{"formula": "monoclinic BiIn₂GaS₆", "sg": "P2₁/m", "xc": "strained cells' stresses (r2SCAN+rVV10)", "AMSET input longitudinal modulus [GPa]": 75}